Calculated properties

Q: What does r²SCAN+U give for CaMg₂VF₈ (Cmmm, #65) (T = 600 K)?
A: The κL,a is 4.6 W/(m·K), the lattice thermal conductivity along [010] is 3.6 W/(m·K) and the lattice thermal conductivity along [001] is 5.6 W/(m·K).

Task: estimate the DFT-r2SCAN result for LaAgOSe (P4/nmm, #129) (T = 300 K).
Answer: κL,a 2.4 W/(m·K), lattice thermal conductivity along [010] 2.4 W/(m·K) and lattice thermal conductivity along [001] 0.63 W/(m·K)

Q: What does DFT-r2SCAN give for BiHfIrO₆ (P3̄1c, #163) (T = 600 K)?
A: The lattice thermal conductivity κL is 1.3 W/(m·K), the κ_lat without phonon-isotope scattering is 1.3 W/(m·K), the phonon thermal conductivity for a grain size of 100 nm is 1.2 W/(m·K), the lattice thermal diffusivity αL is 0.46 mm²/s, the heat capacity at constant volume (Cv) is 2.90 MJ/(m³ K) and the anharmonic phonon linewidth as a percentage of phonon frequency (weighted by heat capacity) is 6.6.

Q: What does DFT-r2SCAN give for Li2CaSiO4 (I-42m) (at 300 K)?
A: The lattice thermal conductivity κL is 7.9 W/(m·K), the κ_lat without phonon-isotope scattering is 8.1 W/(m·K), the phonon thermal conductivity for a grain size of 100 nm is 6.1 W/(m·K), the lattice thermal diffusivity αL is 2.8 mm²/s, the heat capacity at constant volume (Cv) is 2.79 MJ/(m³ K) and the anharmonic phonon linewidth as a percentage of phonon frequency (weighted by heat capacity) is 1.7.

Task: estimate the r²SCAN+U+rVV10 result for nickelous sulfate (P2₁/m, #11) (T = 600 K).
Answer: κL,a 4.9 W/(m·K), lattice thermal conductivity along [010] 3.1 W/(m·K) and lattice thermal conductivity along [001] 1.1 W/(m·K)

Task: estimate the r²SCAN+rVV10 result for CsAgNpS₃ (Cmcm, #63) (T = 300 K).
Answer: lattice thermal conductivity κL 2.6 W/(m·K), κ_lat without phonon-isotope scattering 2.6 W/(m·K), phonon thermal conductivity for a grain size of 100 nm 1.9 W/(m·K), lattice thermal diffusivity αL 1.8 mm²/s, heat capacity at constant volume (Cv) 1.44 MJ/(m³ K) and anharmonic phonon linewidth as a percentage of phonon frequency (weighted by heat capacity) 1.6

Task: estimate the DFT-r2SCAN result for Y₃ONSe₂ (C2/m, #12) (T = 300 K).
Answer: κL,a 3.7 W/(m·K), lattice thermal conductivity along [010] 6.7 W/(m·K) and lattice thermal conductivity along [001] 3.6 W/(m·K)

Q: What does DFT-r2SCAN give for La₂O₂(O₂) (C2/m, #12) (T = 300 K)?
A: The lattice thermal conductivity κL is 8.9 W/(m·K), the κ_lat without phonon-isotope scattering is 8.9 W/(m·K), the phonon thermal conductivity for a grain size of 100 nm is 5.8 W/(m·K), the lattice thermal diffusivity αL is 4.0 mm²/s, the heat capacity at constant volume (Cv) is 2.24 MJ/(m³ K) and the anharmonic phonon linewidth as a percentage of phonon frequency (weighted by heat capacity) is 2.0.

Q: What does r²SCAN+U give for Ca₂MnGeO₆ (P2₁/c, #14) (T = 600 K)?
A: The κL,a is 4.0 W/(m·K), the lattice thermal conductivity along [010] is 4.0 W/(m·K) and the lattice thermal conductivity along [001] is 4.2 W/(m·K).

Q: What does r²SCAN+rVV10 give for Er₂MgSe₄ spinel (T = 600 K)?
A: The lattice thermal conductivity κL is 2.4 W/(m·K), the κ_lat without phonon-isotope scattering is 2.4 W/(m·K), the phonon thermal conductivity for a grain size of 100 nm is 1.5 W/(m·K), the lattice thermal diffusivity αL is 1.6 mm²/s, the heat capacity at constant volume (Cv) is 1.51 MJ/(m³ K) and the anharmonic phonon linewidth as a percentage of phonon frequency (weighted by heat capacity) is 3.1.

Task: estimate the DFT-r2SCAN result for anatase HfO2 (I41/amd) (at 600 K).
Answer: κL,a 9.0 W/(m·K), lattice thermal conductivity along [010] 9.0 W/(m·K) and lattice thermal conductivity along [001] 4.0 W/(m·K)

Q: What does DFT-r2SCAN give for ZnGaON (Pca21) (at 300 K)?
A: The lattice thermal conductivity κL is 42 W/(m·K), the κ_lat without phonon-isotope scattering is 44 W/(m·K), the phonon thermal conductivity for a grain size of 100 nm is 15 W/(m·K), the lattice thermal diffusivity αL is 16 mm²/s, the heat capacity at constant volume (Cv) is 2.69 MJ/(m³ K) and the anharmonic phonon linewidth as a percentage of phonon frequency (weighted by heat capacity) is 0.77.

Task: estimate the r²SCAN+rVV10 result for Ga₂Se₂S (Imm2, #44) (T = 300 K).
Answer: κL,a 16 W/(m·K), lattice thermal conductivity along [010] 7.3 W/(m·K) and lattice thermal conductivity along [001] 6.5 W/(m·K)

Q: What does DFT-r2SCAN give for diniobium trioxide (R3̄, #148) (T = 300 K)?
A: The κL,a is 12 W/(m·K), the lattice thermal conductivity along [010] is 12 W/(m·K) and the lattice thermal conductivity along [001] is 14 W/(m·K).

Q: What does r²SCAN+U give for YMnGaO₅ (Pbam, #55) (T = 600 K)?
A: The κL,a is 4.2 W/(m·K), the lattice thermal conductivity along [010] is 5.5 W/(m·K) and the lattice thermal conductivity along [001] is 6.7 W/(m·K).

Q: What does DFT-r2SCAN give for orthorhombic lanthanum ytterbium oxide (Pnma, #62) (T = 300 K)?
A: The κL,a is 2.9 W/(m·K), the lattice thermal conductivity along [010] is 2.8 W/(m·K) and the lattice thermal conductivity along [001] is 2.8 W/(m·K).